HSE run on wurtzite GaN (P63mc), calcium-for-gallium substitution (Ca_Ga), charge-state-specific ground-state geometry (remark: not checked against measurements) finished: lowest principal value of the elastic dipole (positive if it expands the crystal) (charge -1, Fermi level at the valence band top) = 13.0 eV, middle principal value of the elastic dipole (positive if it expands the crystal) (charge -1, Fermi level at the valence band top) = 14.3 eV, highest principal value of the elastic dipole (positive if it expands the crystal) (charge -1, Fermi level at the valence band top) = 14.3 eV
rev-vdW-DF2 run on the reaction OSiO* → SiO* + O* on Si-terminated CoSi2(111) (remark: this method missed its lab check) finished: activation barrier from the adsorbed reactant = 1.37 eV
r²SCAN with half a core hole run on amorphous indium gallium zinc oxide with an atomic ratio of In:Ga:Zn = 4:1:1, O atom (of a hydroxyl; neighbours Ga at 1.96 Å (which has 4 O), In at 2.28 Å (5 O), In at 2.35 Å (5 O); H at 0.972 Å; 0.97 Å from the defect) at interstitial H (charge +1; as a hydroxyl; nearest metals Ga at 2.4 Å, In at 2.7 Å, In at 2.7 Å, Ga at 2.9 Å and Ga at 3.1 Å), broadened by 1 eV, energy scale aligned to the experimental peak of ZnO (remark: such values missed their lab check; a learned potential made the glass) finished: onset of the O K-edge absorption (where the cross-section reaches 0.25 Mb) = 534.26 eV, centroid of the O K-edge absorption (over 528 to 548 eV) = 539.97 eV, peak energy of the O K-edge absorption (1st of 3 peaks) = 537.1 eV, peak energy of the O K-edge absorption (2nd of 3 peaks) = 539.7 eV, peak energy of the O K-edge absorption (3rd of 3 peaks) = 546.9 eV
r²SCAN ΔSCF on r²SCAN+rVV10 geometries run on hydroxylated α-Al2O3(0001) slab carrying 15.3 bridging OH groups per square nanometer of surface, Hf atom (in Cl3Hf; bonded to 3 Cl, and to 3 O of the surface) of the adsorbed product of the step O-H* + HfCl4 → O-HfCl3* + HCl, coverage = 0.73/nm2 (remark: not checked against measurements; the product may have lower forms; less sure for a transition metal in a compound) finished: core-level Hf 4f7/2 binding-energy shift (relative to Hf bonded to 4 Cl in gaseous HfCl4) = -3.18 eV, initial-state part of the Hf 4f7/2 shift (relative to Hf bonded to 4 Cl in gaseous HfCl4) = -2.29 eV, final-state (screening) part of the Hf 4f7/2 shift (relative to Hf bonded to 4 Cl in gaseous HfCl4) = -0.89 eV
r²SCAN ΔSCF on r²SCAN+rVV10 geometries run on unpassivated silicon (100) in the p(2×2) tilted-dimer structure, C atom (in C2H5; bonded to 3 H and C) of reacted AlEt3 (split into C4H10Al (on Si) and C2H5 (on Si)), coverage = 0.85/nm2 (remark: its lab check passed, but had no case like this; other products may be lower) finished: core-level C 1s binding energy (from the vacuum level of the adsorbate-free surface, calibrated to one measured line) = 289.59 eV
LAK on r²SCAN geometries run on non-crystalline InGaZnO4 formed by cooling at 270 kelvin per picosecond, O atom (bonded to 1 In and 2 Ga; 3.97 Å from the defect) at interstitial H (charge -1; as H on metal; nearest metals In at 1.8 Å, Zn at 2.1 Å, In at 2.8 Å, Ga at 3.1 Å and Zn at 3.3 Å) (remark: such values missed their lab check; a learned potential made the glass; usually not the lowest form at this charge; includes a lasting rearrangement of the glass) finished: quadrupole coupling C_Q of ¹⁷O = 4.71 MHz
PBEsol on rescaled r²SCAN geometries run on tetragonal TiAlN2 (I41/amd), one H atom captured by the Ti monovacancy (remark: not checked against measurements; the lone vacancy reconstructs, with one Al atom moved from its own site to a site of Ti) finished: log10 of the vacancies per host atom needed to trap half of the H (100 °C) = -28.8, log10 of the vacancies per host atom needed to trap half of the H (400 °C) = -15.9, log10 of the vacancies per host atom needed to trap half of the H (800 °C) = -9.8
PBE0-D3(BJ)/SMD//B3LYP-D4 run on breaking of the Ga-N bond in a cluster model of GaN, GaCl2(H2O)-NH2, on reaction with H3PO4 in the aqueous phase, 3 additional explicit water molecules, 1 M etchant, pathway in which the metal first binds the incoming group (remark: this method missed its lab check; includes the metal's uptake of water; the metal may hold too few waters) finished: Gibbs energy of the reactant complex relative to the separated reactants (25 °C) = 10.8 kJ/mol, Gibbs energy of the intermediate relative to the separated reactants (with the bond whole and a new group other than water on the metal, 25 °C) = -13.7 kJ/mol, Gibbs energy of the second transition state relative to the separated reactants (Ga-N breaks, 25 °C) = 48.8 kJ/mol, Gibbs energy of the product complex relative to the separated reactants (25 °C) = -21.7 kJ/mol
DLPNO-CCSD(T)/CBS//B3LYP-D4 plus ωB97M-V/SMD solvation run on the aqueous cleavage of the Ge-H bond of GeH3-H by HF2⁻, 3 further explicit waters, etchant at 1 mol/L, direct path with no adduct (remark: this method missed its lab check) finished: Gibbs energy of the reactant complex relative to the separated reactants (25 °C) = 28.0 kJ/mol, Gibbs energy of the transition state relative to the separated reactants (Ge-F forms, Ge-H breaks and H transfer, 25 °C) = 145.0 kJ/mol, Gibbs energy of the product complex relative to the separated reactants (25 °C) = 22.9 kJ/mol
harmonic transition-state theory on optB88-vdW//rev-vdW-DF2 run on the reaction cyclo[C(C(CH2)2)CH(O)CHC(C)CHCH]* + O* → cyclo[C(C(CH)(CH2))CH(O)CHC(C)CHCH]* + OH* on Ru(0001) (remark: the same calculation in rev-vdW-DF2 missed its lab check on barriers) finished: log10 of the forward rate constant in s⁻¹ (200 °C, per site at unit coverages) = -7.0, log10 of the forward rate constant in s⁻¹ (300 °C, per site at unit coverages) = -3.4, log10 of the forward rate constant in s⁻¹ (400 °C, per site at unit coverages) = -0.9, log10 of the backward rate constant in s⁻¹ (300 °C, per site at unit coverages) = 4.5
rev-vdW-DF2 run on MoF6* + Si* → MoF5* + SiF* step on the (110) surface of Mo (remark: this method puts whole depositions too far uphill; an adsorbed state has a lower form, perhaps behind a barrier) finished: reaction energy (each species adsorbed separately) = -2.10 eV
rev-vdW-DF2//r²SCAN+rVV10 run on amorphous SiO2 with a surface OH concentration of 4.1 × 10¹⁴ cm⁻², etch step (*O)2Si(OH)2 + H2O(g) → (*O)Si(OH)3 + *OH (H2O breaking the Si-O back bond), initial d(Si–O) = 1.60, 1.63, 1.64, 1.64 Å at one Si site, 1.45 nm² supercell (remark: r2SCAN+rVV10 missed its lab check on barriers; a higher saddle may lie on the way; one patch of a glass that a learned potential made; one site of one small amorphous model; the surface is metastable, as it has a lower form) finished: activation barrier (from the adsorbed state) = 1.19 eV, transition-state energy (relative to the separated reactants) = 0.65 eV
PBEsol + Boltzmann transport with a constant relaxation time run on orthorhombic ScRuSi (Pnma), after r2SCAN structural relaxation, unit cell with b < a < c (remark: the same calculation in r2SCAN missed its lab check on Hall coefficients for a constant mean free path; so anisotropic that a polycrystal's value can lie far from the mean) finished: ordinary weak-field Hall coefficient at 295 K (negative if electron-like) (field along a) = 1.35 ×10⁻¹⁰ m³/C, ordinary weak-field Hall coefficient at 295 K (negative if electron-like) (field along b) = 2.02 ×10⁻¹⁰ m³/C, ordinary weak-field Hall coefficient at 295 K (negative if electron-like) (field along c) = 4.20 ×10⁻¹⁰ m³/C, ordinary weak-field Hall coefficient at 295 K (negative if electron-like) (averaged over directions) = 2.52 ×10⁻¹⁰ m³/C
rev-vdW-DF2 run on PO* → O* + P* on Si-terminated TiSi2(111) in the C54 structure (remark: not checked against measurements) finished: reaction energy (each species adsorbed separately) = -0.96 eV
ωB97M(2) with measured sublimation enthalpies and rev-vdW-DF2's formation energy of the solid run on reaction Ni(PF3)4(g) + SiH3CH3(g) → NiSi(s) + 4 PF3(g) + H2(g) + CH4(g) (remark: the same calculation in ωB97M-V missed its lab check) finished: reaction enthalpy at 298 K = 2.34 eV
r²SCAN-D4//PBE0-D3(BJ) run on gas-phase reaction [Mo(OiPr)4]2 → 2 Mo(OiPr)4 (remark: not checked against measurements; a ground state's spin is unsure) finished: dissociation enthalpy at 298 K = 176.1 kJ/mol
CCSD(T)//PBE0-D3(BJ) run on the gas-phase reaction CuCl(CNMe) → CuCl + CNMe, CNMe: methyl isocyanide finished: bond dissociation enthalpy at 298 K = 231.7 kJ/mol
HSE run on anatase (TiO2), hydrogen diffusing interstitially, path: the lowest for long-range travel within one plane, charge +1 (remark: a rival form or path lies close; not checked against measurements) finished: lowest principal value of the saddle's elastic dipole less the ground state's orientation average (positive if it expands the crystal) = 0.5 eV, middle principal value of the saddle's elastic dipole less the ground state's orientation average (positive if it expands the crystal) = 0.7 eV, highest principal value of the saddle's elastic dipole less the ground state's orientation average (positive if it expands the crystal) = 3.1 eV
binary-encounter-Bethe (BEB) theory on Hartree-Fock orbitals with an ωB97M-V threshold run on gaseous Fe(PF3), name: (trifluorophosphine)iron (remark: not checked against measurements; Hartree-Fock's electronic state may differ from DFT's; a ground state's spin is unsure) finished: electron-impact ionization rate coefficient (Maxwellian electrons, kT = 2 eV) = 1e-15 m³/s, electron-impact ionization rate coefficient (Maxwellian electrons, kT = 3 eV) = 4.5e-15 m³/s, electron-impact ionization rate coefficient (Maxwellian electrons, kT = 5 eV) = 1.8e-14 m³/s, electron-impact ionization rate coefficient (Maxwellian electrons, kT = 10 eV) = 6.7e-14 m³/s
HSE06 on r²SCAN geometries run on amorphous indium gallium zinc oxide with an atomic ratio of In:Ga:Zn = 1:2:1, Zn atom (neighbours O at 1.92, 2.02, 2.05 and 2.43 Å; H at 1.70 Å; nearest metal Ga at 3.13 Å; 1.7 Å from the defect) at interstitial H (charge 0; as H on metal; nearest metals Zn at 1.7 Å, Ga at 2.5 Å, Ga at 2.8 Å, Ga at 2.9 Å and In at 2.9 Å) (remark: a learned potential made the glass; the isotropic part lacks core polarization; this form is never the stable one in HSE06) finished: isotropic ⁶⁷Zn hyperfine coupling = 34.7 MHz, principal ⁶⁷Zn hyperfine value (smallest in size) = 22.4 MHz, principal ⁶⁷Zn hyperfine value (middle in size) = 22.7 MHz, principal ⁶⁷Zn hyperfine value (largest in size) = 59.1 MHz
r²SCAN run on F at the Σ5 (210)[001] symmetric tilt grain boundary in fcc Rh, one solute atom per 0.81 nm² (remark: not checked against measurements; the host has moments that may be an artifact) finished: free-surface segregation energy from a substitutional site in bulk Rh (negative if bound) (solute at its most stable site on either fracture surface) = -4.17 eV
transition-state theory on HSE06-D3(BJ)//r²SCAN+rVV10 run on a-HfO2 with an OH site density of 6.7 sites/nm², reaction O-H* + Ti(NMe2)4 → O-Ti(NMe2)3* + HNMe2 (Ti(NMe2)4 = tetrakis(dimethylamido)titanium), A = 1.19 nm², P = 10 Pa (remark: r2SCAN+rVV10 missed its lab check on sticking probabilities; includes a rearrangement of the surface; one patch of a glass that a learned potential made; other bonds change too) finished: Arrhenius activation energy of the reaction from the adsorbed state (250 °C) = 0.08 eV, log10 of the rate constant of the reaction from the adsorbed state in s⁻¹ (250 °C) = 11.8
harmonic transition-state theory on RPBE//rev-vdW-DF2 run on reaction Al(iPr-amd)(C2H5)2* → Al(C2H5)2* + iPr-amd* on Al-terminated θ-CuAl2(001), iPr-amd: N,N'-diisopropylacetamidinate (remark: the saddle has no imaginary mode on a rigid slab; DFT didn't follow the whole path) finished: log10 of the backward rate constant in s⁻¹ (300 °C, per site at unit coverages) = -6.4, log10 of the reaction probability per collision from the gas (300 °C) = -30.4
PBEsol ΔSCF on r²SCAN+rVV10 geometries run on uncovered (111) face of copper, surface Cu atom (bonded to 9 Cu, and to Si of the adsorbate; level with the adsorbate-free surface's top heavy atom) beside the adsorbed product of the step SiH4 → SiH3* + H*, coverage = 1.14/nm2 (remark: its lab check passed, but had no case like this; the product may have lower forms) finished: core-level Cu 2p3/2 binding energy (from the Fermi level, calibrated to one measured line) = 932.92 eV, core-level Cu 2p3/2 binding-energy shift (relative to the substrate's own line) = 0.11 eV
rev-vdW-DF2 run on amorphous Si3N4 with 4.3 NH2/nm² and 4.3 NH/nm², band of the symmetric N-H stretch of hydrogen-bonded NH2 bonded to Si (mixed with the antisymmetric N-H stretch of weakly hydrogen-bonded NH2 bonded to Si; one mode per cell), A_cell = 1.2 nm² (remark: such values missed their lab check in r2SCAN+rVV10; one small patch, and a learned potential made the glass) finished: harmonic wavenumber = 3408 cm-1
a collision-limit estimate on PBE0-D3(BJ) with Lindemann falloff run on gas-phase reaction TaI3 → TaI2 + I (remark: not checked against measurements; a ground state's spin is unsure) finished: log10 of an upper bound on the rate constant in s⁻¹ (300 °C, in 100 Pa of N2) = -15.3
ωB97X-D3(BJ) run on the gas-phase protolysis Al(C2H5)3 + HI → Al(C2H5)2I + C2H6 finished: reaction entropy at 298 K and 1 bar = 0.5 J/(mol K), zero-point contribution to the reaction enthalpy = 16.8 kJ/mol
GGA-PBEsol run on Pca2₁ Hf0.5Zr0.5O2 with 6.25% Mn on cation sites, compensated by vacancies on 3.12% of O sites, zero stress, single Hf15Zr15Mn2O62 SQS, single domain, axis 1 ∥ long axis, axis 3 ∥ P (fluorite reference) (remark: not checked against measurements) finished: piezoelectric constant e33 = -1.16 C/m², piezoelectric constant e31 = -1.26 C/m², piezoelectric constant e32 = -1.48 C/m², piezoelectric constant e15 = -0.17 C/m², piezoelectric constant e24 = 0.63 C/m²
GGA-PBEsol run on (NH2 + H)/AlN(10-10) at full coverage (one NH2 atop each surface Al, one H atop each surface N), band of the N-C stretch of CH3 bonded to N (mixed with the N-C stretch of CH2 bonded to C and N; skeletal bend at Hf bonded to five N; the highest in wavenumber of 3 such; one mode per cell) at the reacting site after the step N-H* + Hf(NEtMe)4 → N-Hf(NEtMe)3* + HNEtMe, A_cell = 0.9 nm² (remark: not checked against measurements; the product may have lower forms) finished: infrared intensity (per cell, field normal to the surface) = 1.9 km/mol
r²SCAN+rVV10 run on Y-substituted wurtzite GaN (33.3% cation-site substitution), (0001)-oriented film at +2% epitaxial strain, biaxial, one Ga32Y16N48 special quasirandom structure, uniform switching through the hexagonal layered (h-BN-type) phase finished: spontaneous polarization (half the charge switched along c) = 95.3 μC/cm², mean travel of the anions relative to the cations = 1.035 Å, effective charge of an anion over its travel = -3.10 e
scalar-relativistic ωB97M-V run on an isolated pair of neutral Sc and Sb atoms, lowest electronic state found, classical scattering by the repulsive part of the potential, by centre-of-mass energy (remark: not checked against measurements) finished: momentum-transfer cross section (at 100 eV) = 4.77 Å², momentum-transfer cross section (at 300 eV) = 2.84 Å², momentum-transfer cross section (at 1000 eV) = 1.45 Å², momentum-transfer cross section (at 3000 eV) = 0.729 Å²
HSE06-D3(BJ)//r²SCAN+rVV10 with a CCSD(T) cluster correction run on Ge(111) surface with Br termination, reaction H(g) + Br* → HBr(g) (abstraction by a radical) at a surface Ge atom, lateral cell area of 1.25 nm² (remark: r2SCAN+rVV10 missed its lab check on barriers; no saddle was found) finished: overall barrier (largest rise from any state to a later one, desorption included) = 0.36 eV